compound; symmetry; method; remark; result
Li4Ba3As4; Immm; r2SCAN; -; "high-frequency dielectric constant ε∞ 8.62; ionic contribution to the dielectric constant 10.7; n 2.94; n_max − n_min 0.077; normal-incidence reflectance below the band gap 0.242; electronic polarizability volume 45.9 Å³ per formula unit"
In4S5Se; Pmmn; HSE06; -; "high-frequency dielectric constant ε∞ 6.78; n 2.60; n_max − n_min 0.102; normal-incidence reflectance below the band gap 0.198; electronic polarizability volume 38.2 Å³ per formula unit"
ErNaO2; R-3m; r2SCAN; -; "high-frequency dielectric constant ε∞ 3.34; ionic contribution to the dielectric constant 9.89; n 1.83; n_max − n_min 0.191; normal-incidence reflectance below the band gap 0.086; electronic polarizability volume 5.59 Å³ per formula unit"
Cl3Np; P63/m; HSE06; -; "high-frequency dielectric constant ε∞ 3.90; n 1.97; n_max − n_min 0.053; normal-incidence reflectance below the band gap 0.107; electronic polarizability volume 11.8 Å³ per formula unit"
LaCuFeO4(O2); P1; r2SCAN+U and HSE06; -; "high-frequency dielectric constant ε∞ 4.67; ionic contribution to the dielectric constant 6.68; n 2.16; n_max − n_min 0.291; normal-incidence reflectance below the band gap 0.135; electronic polarizability volume 16.4 Å³ per formula unit"
O2Rb2Sn; P212121; HSE06; -; "high-frequency dielectric constant ε∞ 3.44; n 1.85; n_max − n_min 0.028; normal-incidence reflectance below the band gap 0.090; electronic polarizability volume 13.1 Å³ per formula unit"
Ag2CdSiSe4; I-42m; HSE06; -; "high-frequency dielectric constant ε∞ 6.56; n 2.56; n_max − n_min 0.016; normal-incidence reflectance below the band gap 0.192; electronic polarizability volume 31.4 Å³ per formula unit"
P2TeO7; P-1; HSE06; -; "high-frequency dielectric constant ε∞ 3.03; n 1.74; n_max − n_min 0.157; normal-incidence reflectance below the band gap 0.073; electronic polarizability volume 13.1 Å³ per formula unit"
Ca2CuScO3Se; P4/nmm; r2SCAN; has imaginary modes; "high-frequency dielectric constant ε∞ 5.22; n 2.28; n_max − n_min 0.113; normal-incidence reflectance below the band gap 0.153; electronic polarizability volume 16.8 Å³ per formula unit; highest infrared-active longitudinal optical mode frequency 775 cm⁻¹"
HgRb6Se4; P63mc; r2SCAN and r2SCAN+rVV10; -; "high-frequency dielectric constant ε∞ 3.89; ionic contribution to the dielectric constant 3.60; n 1.97; n_max − n_min 0.024; normal-incidence reflectance below the band gap 0.107; electronic polarizability volume 47.3 Å³ per formula unit"
Cl9RbW3; P-3; HSE06; -; "high-frequency dielectric constant ε∞ 3.79; n 1.95; n_max − n_min 0.006; normal-incidence reflectance below the band gap 0.103; electronic polarizability volume 39.2 Å³ per formula unit"
Bi2O6W; Aea2; r2SCAN; has imaginary modes; "high-frequency dielectric constant ε∞ 5.66; n 2.38; n_max − n_min 0.047; normal-incidence reflectance below the band gap 0.167; electronic polarizability volume 18.2 Å³ per formula unit; highest infrared-active longitudinal optical mode frequency 834 cm⁻¹"